Simulation summary

With RPBE, we obtain for MoSi₂ in I4/mmm (C11b phase, under uniaxial compressive stress along [001]) (remark: past the first instability in r2SCAN) a compressive load per unit instantaneous area at 18% axial shortening of 138.2 GPa, a compressive load per unit instantaneous area at 20% axial shortening of 164.9 GPa, a compressive load per unit instantaneous area at 22% axial shortening of 199.6 GPa, a compressive load per unit instantaneous area at 24% axial shortening of 241.7 GPa, a compressive load per unit instantaneous area at 26% axial shortening of 286.4 GPa and a compressive load per unit instantaneous area at 28% axial shortening of 336.2 GPa.
With RPBE, we obtain for Si₃N₄ in P6₃/m (beta-Si₃N₄ structure type, [21̄1̄0] compression test, cell otherwise relaxed) (remark: the structure may change to another form before the highest stress) a compressive load per unit instantaneous area at 20% axial shortening of 43.1 GPa, a compressive load per unit instantaneous area at 22% axial shortening of 45.6 GPa, a compressive load per unit instantaneous area at 24% axial shortening of 47.8 GPa and a compressive load per unit instantaneous area at 26% axial shortening of 49.5 GPa.